When Sc3Ni20P6 (Fm-3m) is calculated with DFT (r2SCAN), the DOS(EF) is 0.41 per eV per atom.